Ca$_2$Sn$_2$Se$_3$S (I4/mmm) / DFT-PBEsol / Voigt–Reuss–Hill shear modulus: 30.02 GPa / VRH Young's modulus: 76.40 GPa / frequency of the highest optical mode at Γ in the computed cell: 199.0 cm-1 / formation energy referenced to the P4/mmm phases of CaSnS$_2$ and CaSnSe$_2$: 4.323 meV per atom / Poisson's ratio (Hill): 0.273 / polycrystalline longitudinal elastic wave velocity v$_l$: 4.468 km s⁻¹